Computed values

Sr2YRh4Sb3 (P-4m2) / r2SCAN meta-GGA / wavelength at the reflectance minimum: 480 nm / reflectance at the local minimum of the reflection spectrum: 41 %